Calculated properties

PBEsol predicts that Au_Mg in MgLa2SiO6 [I4/m] (1/4 substitution) has a net spin moment of the cell of 1 μB and a largest spin moment on one atom of 0.453 μB. vdW-DF predicts that PtIrGeSi3 [Cm] has a density of states within about 0.4 eV of the Fermi level of 0.230 states/eV per atom. r2SCAN predicts that HfAg5 [P4/mmm] has a bulk modulus of 105 GPa. GAM predicts that Ag_Nb (site 2 of 2) in NbPt3 [P21/m] (1/8 substitution) has a density of states within about 0.4 eV of the Fermi level of 0.657 states/eV per atom. PBEsol predicts that Sr_Zr (8-fold site) in Zr5Ge3 [P63/mcm] (1/20 substitution) has a substitution energy of 2.90 eV. HSE06 gives Y2RhAl4Ge2 [I4/mmm] a calculated band gap of 0.00 eV. optPBE-vdW gives neutral V_Pd (next to 4 Pd and 8 Zn) in TiPd3Zn2 [P4/mmm] (24-atom host supercell) a density of states within about 0.4 eV of the Fermi level of 0.579 states/eV per atom, a spin polarisation near the Fermi level of 2.15 %, a net spin moment of the cell of 1.857 μB and a largest spin moment on one atom of 0.363 μB. LDA gives the Y6Bi5Te(010) surface [C2/m] (19.8 Å slab) a work function of 3.69 eV. r2SCAN gives ZnCPN [Fdd2] a formation energy of 0.12 eV/atom. HISS gives the ordered Mg0.25Cd0.5Zn0.25S(11-20) surface [R3m] (10.0 Å slab) an electron affinity of 3.52 eV. rVV10 predicts that Mo_Ge in Ge2As2Te5 [P-3m1] (1/8 substitution) (remark: doubtful: the moment doesn't fit the electron count, so bands are partly filled on this k-mesh) has a net spin moment of the cell of 3.178 μB and a largest spin moment on one atom of 2.207 μB. r2SCAN gives the (111) surface of Cu3Sn [Pm-3m] (11.0 Å film) a surface energy of 0.80 J/m2. TM predicts that a neutral C interstitial in AcCN2F [P21/m] (40-atom cell) (remark: doubtful: the run may have ended in a false, metastable or unconverged electronic or spin state) has a net spin moment of the cell of 0.000 μB and a largest spin moment on one atom of 0.017 μB. HSE06 predicts that the (001) surface of ferberite (FeWO4) [P2/c] (7.4 Å film) has a magnetic moment of 0.67 μB/atom. r2SCAN+D3(BJ)-ATM gives As substituting for Te (next to 2 Ba and 2 La) in BaLa2Te4 [Cmcm] (1 in 16) (remark: doubtful: it includes the strain energy of another functional's geometry) a substitution energy of 2.06 eV. r2SCAN predicts that RuCoGaSi [F-43m] has a lattice constant a of 5.766 Å. LDA gives Pb_Bi in Ti6PdBi [Pm-3] (1/4 substitution) a density of states within about 0.4 eV of the Fermi level of 1.197 states/eV per atom. r2SCAN+SOC gives Al6P4AsSb [Pm] a calculated widest gap near the Fermi level of 0.905 eV and a calculated gap between filled and empty levels of 0.905 eV. WC gives Sc3As2S [P-3m1] a density of states within about 0.2 eV of the Fermi level of 0.312 states/eV per atom. r2SCAN predicts that CaY2ZrAs4 [P2/m] has a lattice constant a of 6.999 Å, a lattice constant b of 4.055 Å and a lattice constant c of 7.074 Å. HSE06 gives I_Se (next to 1 Ca and 3 Mo) in Chevrel phase CaMo6Se8 (1/16 substitution) a density of states within about 0.4 eV of the Fermi level of 0.269 states/eV per atom. WC predicts that Si_Ga (site 1 of 4) in ordered Ga0.8Al0.2P0.6As0.4 [R3m] (1/16 substitution) (remark: doubtful: it includes the strain energy of another functional's geometry) has a substitution energy of 1.20 eV. r2SCAN+D3(BJ) predicts that Bi_Se (site 7 of 7) in TaSn3SSe7 [Pm] (with 7.14% bismuth) has a density of states within about 0.4 eV of the Fermi level of 0.190 states/eV per atom. r2SCANh predicts that Li2Ba2SbBi [P-6m2] has a calculated widest gap near the Fermi level of 1.425 eV and a calculated gap between filled and empty levels of 1.425 eV.